Calculated properties

[r2SCAN] Ba2MgPd3As4 (P-4m2): ω_p = 3.48 eV, Fermi-surface rms average of v_F = 5.60 ×10⁵ m/s, resistivity–mean free path product (ρλ) = 23.6 ×10⁻¹⁶ Ω m², ħω_p,min = 2.11 eV, max. plasma freq. = 4.00 eV, ρ_0λ along the best axis = 18.1 ×10⁻¹⁶ Ω m²
[r2SCAN] SnRhSb (P21/c, monoclinic): shortest Rh–Sb bond length = 2.64 Å, shortest Rh–Sn bond length = 2.66 Å